Compound & Symmetry & Case & Method & Remark & Total spin moment per cell [μB] & max. atomic spin moment m_s [μB] \\
\hline
AgCrTiS4 & P2/m & neutral titanium vacancy, periodic cell with 28 atoms & WC & - & 10 & 2.888 \\
Y3AlO6 & Cmc21 & Co substituting for Al, 1 in 4 & PBEsol & doubtful: the cell isn't fully relaxed & 4 & 2.640 \\
SrGa2B2O7 & R32 & germanium at the boron position, 1/8 substitution & PBEsol & - & 1 & 0.153 \\
SiO2 & Cmc21 & F substituting for O (site 2 of 5), 1 in 16 & r²SCAN+D3(BJ)-ATM & - & 1 & 0.080 \\